{"compound": "Hf3Co2Ni", "space_group": "Cmmm", "method": "r2SCAN meta-GGA", "theoretical density [g/cm³]": 12.4}
{"compound": "tetragonal BiPd4La2Sb3", "space_group": "P-4m2, No. 115", "method": "r2SCAN meta-GGA", "theoretical density [g/cm³]": 9.05}